Simulation summary

r2SCAN+rVV10 gives orthorhombic NaLiAl$_3$SbTe$_4$ [Imm2] a magnetic moment of 0.00 Bohr magnetons per atom.
HSEsol predicts that Cs24Sn7P2Te23 [P1] has a magnetic moment of 0.00 Bohr magnetons per atom.
DFT-r2SCAN predicts that rhombohedral CoNiSi$_2$ [R3] has a magnetic moment of 0.00 Bohr magnetons per atom.
DFT-r2SCAN gives monoclinic Zr$_2$N$_2$Po [P2$_1$/c] a magnetic moment of 0.00 Bohr magnetons per atom.
DFT-r2SCAN predicts that TaCoO4 [I41md] has a magnetic moment of 0.00 Bohr magnetons per atom.
r2SCAN+rVV10 predicts that Sr5Pt2Cu2Sb4Cl2 [R-3m] has a magnetic moment of 0.00 Bohr magnetons per atom.
DFT-r2SCAN predicts that trigonal InZr$_2$SiS$_2$ [P$\bar{3}$m1] has a magnetic moment of 0.00 Bohr magnetons per atom.
r2SCAN+rVV10 predicts that orthorhombic Zn$_2$BeTe$_3$ [Cmc2$_1$] has a magnetic moment of 0.00 Bohr magnetons per atom.